DFT results

According to r2SCAN, an In atom (with a share of the trapped electrons; neighbours O at 2.09, 2.14, 2.26 and 2.62 Å; nearest metal Ga at 2.63 Å; 2.09 Å from the defect) at an O vacancy holding one H (charge -1; as H on metal; the missing O was bonded to 2 In, 1 Ga and 1 Zn; nearest metals In at 2.1 Å, Zn at 2.1 Å, Ga at 2.1 Å, In at 2.2 Å and Zn at 3.3 Å) in amorphous multicomponent oxide with In, Ga and Zn cations in a mole ratio of 2:1:3 (remark: a learned potential made the glass; metals trap two of the electrons, and in HSE06 such forms are almost never as stable as charge +1; includes a lasting rearrangement of the glass) has a gain of s electrons in the atom's sphere (relative to the same atom without the defect) of 0.16.
According to LAK on r2SCAN geometries, an O atom (neighbours Ga at 1.82 Å (which has 3 O), Zn at 1.89 Å (4 O), Zn at 1.94 Å (4 O); 2.87 Å from the defect) at interstitial H (charge -1; as H on metal; nearest metals Ga at 1.6 Å, Zn at 3.1 Å, Zn at 3.2 Å, Ga at 3.2 Å and Zn at 3.3 Å) in a-InGaZnO₄ at a low density of 5.24 g/cm³ (remark: such values missed their lab check; a learned potential made the glass; usually not the lowest form at this charge) has a quadrupole coupling C_Q of ¹⁷O of 3.98 MHz and a field-gradient asymmetry η of 0.29.
According to r2SCAN, vacancy-compensated Sm-doped Pca2₁ Hf₀.₅Zr₀.₅O₂, Sm on 6.25% of cation sites and vacancies on 1.56% of O sites (stress-free, one Hf₁₅Zr₁₅Sm₂O₆₃ SQS, monodomain, 1 = long axis, 3 = polarization direction with fluorite as the nonpolar reference) (remark: not checked against measurements) has an elastic constant C11 of 346 GPa, an elastic constant C22 of 376 GPa, an elastic constant C33 of 373 GPa, an elastic constant C23 of 123 GPa, an elastic constant C13 of 106 GPa and an elastic constant C12 of 135 GPa.
According to HSE06 on r2SCAN+rVV10 geometries, sphalerite-structure AlN:(Zn,Ta) with 33.3 at.% Zn and 16.7 at.% Ta relative to all cations (fully relaxed, single Al₂₄Zn₁₆Ta₈N₄₈ SQS) (remark: not checked against measurements) has an energy relative to the wurtzite phase of 55.0 meV per formula unit.